Computed values

At the r²SCAN level, Ti₂MoN₄ (space group C2/m, #12) shows a volume of 10 Å³/atom. According to r²SCAN, Sr₄S₃ (space group R3̄m, #166) has a density of 3.35 g/cm³, an energy above competing phases of 42 meV/atom, a cohesive energy of 4.36 eV/atom and a states at Fermi level of 0.24 per eV per atom. According to r²SCAN, AlSnF₇ (space group C222₁, #20) has a density of 4.09 g/cm³ and a cohesive energy of 4.50 eV/atom. At the r²SCAN level, Cs₄SnGe₈ (space group Cm, #8) shows a density of 4.11 g/cm³, an energy above competing phases of 4 meV/atom and a cohesive energy of 3.06 eV/atom. According to r²SCAN+U, TaMo2O6 (space group P42nm) has a largest atomic moment of 1.69 μB, a magnetisation of 0.00 T and a lead of parallel spins over the best other order of -7 meV per magnetic atom. At the r²SCAN level, Ti₄MnGaAl₂ (space group P4/mmm, #123) shows a volume of 16 Å³/atom. At the r²SCAN level, ZnBe₃WN₄ (space group R3m, #160) shows a calculated band gap of 1.8 eV. At the r²SCAN level, CrIrSi2 (space group Pmn21) shows a lead of parallel spins over the best other order of -13.5 meV per magnetic atom. According to r²SCAN, KCu3O4 (space group C2/m) has a volume of 16 Å³/atom. According to r²SCAN, Sr₃ScInSb₄ (space group P2/m, #10) has an energy of formation of -1.0 eV/atom. According to PBEsol+DMFT at 600 K with a fixed double counting, Hf3MnRuAlO (space group F-43m) (double counting: fixed, bands: pbesol, kelvin: 600) has a magnetic ions' share of the states at the poorer edge of the gap by DMFT, taken as 0 if there is no gap or a wide band sets it of 0.00 %. At the r²SCAN level, Mn₂Fe₃Co₇Ga₂ (space group R3̄m, #166) shows a bulk modulus of 194 GPa. According to r²SCAN, Co₃Cu₅ (space group R3̄m, #166) has a bulk modulus of 181 GPa. According to r²SCAN, vanadium monoxide (VO) (space group Pm3̄m, #221) has a bulk modulus of 244 GPa. According to r²SCAN+DMFT at 600 K with a fixed double counting, paramagnetic, ScTiCoPd₅ (space group P4/mmm, #123) (double counting: fixed, bands: r2scan, kelvin: 600) has a paramagnet's gap by DMFT of 0.0 eV and a paramagnet's largest lasting local moment along one axis by DMFT of 0.91 μB. According to r²SCAN+U, ZnSc₂GeO₆ (space group P2₁/c, #14) has an energy of formation of -2.9 eV/atom.